Calculated properties

Pt replacing one Ni atom at a depth of 0.7 Å in Ni-terminated δ-Ni2Si(100), axes b < a < c | RPBE on rescaled rev-vdW-DF2 geometries (remark: the same calculation in rev-vdW-DF2 missed its lab check on pure metals; the clean slab may be magnetic) | Pt-for-Ni substitutional energy E_subst (reference states: pure solid Pt, pure ferromagnetic solid Ni): -0.52 eV
titanium replacing one molybdenum atom 1.2 Å beneath the silicon-terminated (10-11) face of hexagonal MoSi2 | rev-vdW-DF2 (remark: this method missed its lab check on pure metals) | substitutional energy of Ti at the Mo site (μ_Ti and μ_Mo from the pure solids): -0.26 eV | E_segr from a like site at 4.6 Å depth to this site (negative if exothermic): 0.09 eV
substitutional In on one Si site 6.1 Å below the Si-terminated CoSi2(111) surface | rev-vdW-DF2 (remark: this method missed its lab check on pure metals; the thin clean slab is slightly more stable with its upper planes slid) | substitutional impurity formation energy (μ_In set by gaseous InH3 minus 3/2 H2, μ_Si by bulk solid Si): -0.14 eV
Sn in place of one Ru atom in the top plane of the Ru(10-10) surface | RPBE on rescaled rev-vdW-DF2 geometries (remark: the same calculation in rev-vdW-DF2 missed its lab check on pure metals) | substitution energy referenced to solid α-Sn and solid Ru: -1.60 eV | E_segr from a like site at 4.6 Å depth to this site (negative if exothermic): -2.45 eV
one gallium atom incorporated on the ruthenium sublattice of RuAl at 4.3 Å below the aluminum-terminated (100) face | r2SCAN+rVV10 on rescaled rev-vdW-DF2 geometries (remark: the same calculation in rev-vdW-DF2 missed its lab check on pure metals) | substitutional impurity formation energy (μ_Ga set by gaseous GaH3 minus 3/2 H2, μ_Ru by bulk solid Ru): -1.27 eV
Ti in place of one Si atom 0.5 Å below the Si/Ti-terminated C54-TiSi2(131) surface, axes a < b < c | r2SCAN+rVV10 on rescaled rev-vdW-DF2 geometries (remark: the same calculation in rev-vdW-DF2 missed its lab check on pure metals) | substitutional energy of Ti at the Si site (μ_Ti and μ_Si from the pure solids): -0.18 eV | E_segr from a like site at 4.6 Å depth to this site (negative if exothermic): -1.02 eV
Sb_Ir in Ir(111) (site depth 2.2 Å) | BEEF-vdW on rescaled rev-vdW-DF2 geometries (remark: the same calculation in rev-vdW-DF2 missed its lab check on pure metals) | substitutional impurity formation energy (μ_Sb set by gaseous SbH3 minus 3/2 H2, μ_Ir by bulk solid Ir): -0.39 eV | E_segr from a like site at 4.4 Å depth to this site (negative if exothermic): -0.24 eV
P_Co defect 4.1 Å beneath the Al/Co-terminated (110) surface of CoAl | RPBE on rescaled rev-vdW-DF2 geometries (remark: the same calculation in rev-vdW-DF2 missed its lab check on pure metals) | substitution energy of P for Co (P referenced to gas-phase PH3 minus 3/2 H2, Co to ferromagnetic bulk Co): 2.45 eV
Ta_Ti in Ti(0001) (site depth 4.5 Å) | rev-vdW-DF2 (remark: this method missed its lab check on pure metals; magnetic, but relaxed without spin) | substitutional energy of Ta at the Ti site (μ_Ta and μ_Ti from the pure solids): 0.30 eV
Hf_Rh in Rh(100) (site depth 1.8 Å) | RPBE on rescaled rev-vdW-DF2 geometries (remark: the same calculation in rev-vdW-DF2 missed its lab check on pure metals) | substitutional energy of Hf at the Rh site (μ_Hf and μ_Rh from the pure solids): -2.70 eV | E_segr from a like site at 3.7 Å depth to this site (negative if exothermic): -0.45 eV
Cl_Mo in Mo(100) (site depth 4.6 Å) | r2SCAN+rVV10 on rescaled rev-vdW-DF2 geometries (remark: the same calculation in rev-vdW-DF2 missed its lab check on pure metals) | E_sub (Cl from HCl(g) − ½H2(g), Mo to Mo(s)): 4.48 eV
Ta_Ni defect 4.2 Å beneath the Al/Ni-terminated (110) surface of NiAl | BEEF-vdW on rescaled rev-vdW-DF2 geometries (remark: the same calculation in rev-vdW-DF2 missed its lab check on pure metals) | Ta-for-Ni substitutional energy E_subst (reference states: pure solid Ta, pure ferromagnetic solid Ni): 2.53 eV
O in place of one Cu atom in the top plane of the Cu(110) surface, O relaxes off the site | r2SCAN+rVV10 on rescaled rev-vdW-DF2 geometries (remark: the same calculation in rev-vdW-DF2 missed its lab check on pure metals; metastable, as the impurity lies lower away from the site) | substitution energy ΔE_sub (O reservoir: H2O gas minus H2, Cu reservoir: solid Cu): 1.17 eV | E_segr from a like site at 3.7 Å depth to this site (negative if exothermic): -1.43 eV
F in place of one Al atom 2.2 Å below the Al/Ir-terminated IrAl(110) surface | RPBE on rescaled rev-vdW-DF2 geometries (remark: the same calculation in rev-vdW-DF2 missed its lab check on pure metals; metastable, as the impurity lies over 1 eV lower away from the site) | E_sub (F from HF(g) − ½H2(g), Al to Al(s)): 6.16 eV | E_segr from a like site at 4.4 Å depth to this site (negative if exothermic): 0.08 eV
one tungsten atom incorporated on the tantalum sublattice of TaSi2 at 1.2 Å below the silicon-terminated (10-12) face | rev-vdW-DF2 (remark: this method missed its lab check on pure metals) | substitutional energy of W at the Ta site (μ_W and μ_Ta from the pure solids): 0.57 eV | E_segr from a like site at 4.2 Å depth to this site (negative if exothermic): -0.03 eV
Ta_W in W(110) (site depth 2.2 Å) | r2SCAN+rVV10 on rescaled rev-vdW-DF2 geometries (remark: the same calculation in rev-vdW-DF2 missed its lab check on pure metals) | substitutional energy of Ta at the W site (μ_Ta and μ_W from the pure solids): -0.49 eV | E_segr from a like site at 4.4 Å depth to this site (negative if exothermic): 0.04 eV